Simulation summary

Co/Si-terminated CoSi(100) with adsorbed SiCl3N(CH3)2 was studied in optB88-vdW//rev-vdW-DF2 (remark: the same calculation in rev-vdW-DF2 missed its lab check; an adsorbed state has a lower form, perhaps behind a barrier), where its energy of adsorption (negative = exothermic) equals -1.12 eV and its formation energy w.r.t. CH4(g), NH3(g), SiH4(g), HCl(g) and H2(g) equals -2.33 eV. Within optB88-vdW//rev-vdW-DF2, (CH3)3CNH2/W(110) (remark: the same calculation in rev-vdW-DF2 missed its lab check) is found to have an energy of adsorption (negative = exothermic) of -1.46 eV and a formation energy relative to CH4(g), NH3(g) and H2(g) of 1.14 eV. Ru(chd)(CO)3 adsorbed on Ru(0001) precovered with 7.5 H per nm² (1.59 nm² cell, chd: 1,3-cyclohexadiene) was studied in rev-vdW-DF2 (remark: this method missed its lab check on clean surfaces), where its energy of adsorption (negative = exothermic) equals -3.52 eV and its weakening of adsorption relative to the clean surface (positive if weaker) equals 0.22 eV. Within RPBE-D3//r2SCAN+rVV10, HBr adsorbed on Si(111), with one CH3 on each top Si atom (coverage 0.87 per nm², intact) (remark: not checked against measurements) is found to have an adsorption energy, defined as E(adsorbate/surface) − E(surface) − E(free adsorbate) of -0.15 eV. Within r2SCAN+rVV10, WOCl4 on an otherwise clean Ir(111) surface (not dissociated, surface concentration 0.98E14 cm-2) (remark: this method missed its lab check; partly dissociated, with a bond stretched by over 18%; at best metastable, as a reacted form is lower in r2SCAN+rVV10) is found to have an adsorption energy, defined as E(adsorbate/surface) − E(surface) − E(free adsorbate) of -2.93 eV. NH2 on fluorinated m-HfO2(-111), surface F density 18.3 × 10¹⁴ cm⁻² (not dissociated, surface concentration 0.76E14 cm-2) was studied in HSE06-D3//r2SCAN+rVV10 (remark: not checked against measurements; the surface is metastable, as it has a lower form; a bond of the surface opens), where its adsorption energy, defined as E(adsorbate/surface) − E(surface) − E(free adsorbate) equals -1.14 eV. Within RPBE-D3//r2SCAN+rVV10, SiHCl3 adsorbed on the amorphous Al2O3 surface carrying 7.2 OH per square nanometre (not dissociated, surface concentration 0.90E14 cm-2) (remark: not checked against measurements; one small patch, and a learned potential made the glass; the surface is metastable, as it has a lower form; at best metastable, as a reacted form is lower in r2SCAN+rVV10; a bond of the surface opens) is found to have an adsorption energy, defined as E(adsorbate/surface) − E(surface) − E(free adsorbate) of -0.82 eV. Within rev-vdW-DF2//r2SCAN+rVV10, SiMe3F adsorbed on hydroxylated anatase TiO2(001), with 4.7 terminal OH per nm² (not dissociated, surface concentration 0.78E14 cm-2) (remark: not checked against measurements; the real surface's reconstruction is left out) is found to have an adsorption energy, defined as E(adsorbate/surface) − E(surface) − E(free adsorbate) of -0.52 eV. Within RPBE//rev-vdW-DF2, H2O adsorbed on Mo(110) precovered with 8.0 O per nm² (1.12 nm² cell) (remark: the same calculation in rev-vdW-DF2 missed its lab check on clean surfaces) is found to have an energy of adsorption (negative = exothermic) of -0.27 eV and a weakening of adsorption relative to the clean surface (positive if weaker) of 0.02 eV. clean monoclinic ZrO2(-111) substrate after CO2 adsorption (not dissociated, surface concentration 0.75E14 cm-2) was studied in ωB97M-V//r2SCAN+rVV10, where its adsorption energy, defined as E(adsorbate/surface) − E(surface) − E(free adsorbate) equals -1.47 eV. Hf(OiPr)4 adsorbed on TiN(111), with a full layer of O in the places of the next N, and H on one O in three (not dissociated, surface concentration 0.62E14 cm-2) was studied in rev-vdW-DF2 (remark: not checked against measurements; an idealized termination; counts from the monomer, though the vapour can be largely dimers), where its adsorption energy, defined as E(adsorbate/surface) − E(surface) − E(free adsorbate) equals -2.44 eV. Ti(OiPr)4 adsorbed on bare InP(110) (not dissociated, surface concentration 0.51E14 cm-2) was studied in ωB97M-V//r2SCAN+rVV10 (remark: the same calculation in r2SCAN+rVV10 missed its lab check), where its adsorption energy, defined as E(adsorbate/surface) − E(surface) − E(free adsorbate) equals -2.10 eV. Within rev-vdW-DF2//r2SCAN+rVV10, adsorption system of HBr on hydroxylated In2O3(111) (bixbyite), 3.4 bridging OH nm^-2 (not dissociated, surface concentration 0.56E14 cm-2) (remark: not checked against measurements; at best metastable, as a reacted form is lower in r2SCAN+rVV10) is found to have an adsorption energy, defined as E(adsorbate/surface) − E(surface) − E(free adsorbate) of -0.32 eV. WOCl4 adsorbed on bare C54-TiSi2(001) (coverage 0.64 per nm², intact) was studied in r2SCAN+rVV10 (remark: not checked against measurements; the thin slab distorts; the surface is metastable, as it has a lower form), where its adsorption energy, defined as E(adsorbate/surface) − E(surface) − E(free adsorbate) equals -5.96 eV. Rh(CH2CHCH2)3(ads) on NH-precovered Rh(111) with a NH areal density of 3.8 × 10^14 cm⁻² (cell cross-section 1.57 nm^2) was studied in RPBE//rev-vdW-DF2 (remark: the same calculation in rev-vdW-DF2 missed its lab check on clean surfaces), where its energy of adsorption (negative = exothermic) equals 0.59 eV. Within RPBE-D3//r2SCAN+rVV10, PH3 adsorbed on hydroxylated wurtzite ZnO(10-10), with 3.0 terminal OH, 3.0 bridging OH and 3.0 H2O per nm² (coverage 0.75 per nm², intact) (remark: not checked against measurements) is found to have an adsorption energy, defined as E(adsorbate/surface) − E(surface) − E(free adsorbate) of -0.31 eV.